DFT results

free-standing HfO2 slab (parent phase: polar orthorhombic Pca21, orientation: (001), cation layers: 3), polar axis [001], adsorbed species: OH⁻ (positive face) and H⁺ (negative face), 1 each per 26 Å² / r2SCAN+rVV10 (remark: not checked against measurements) / diagonal component of the surface stress tensor along the 5.01 Å cell edge (tension positive): 1.74 N/m / surface stress component perpendicular to the 5.01 Å axis (positive in tension): -0.68 N/m / shear surface stress abs(f12) (axis 1 along the 5.01 Å lattice vector): 1.76 N/m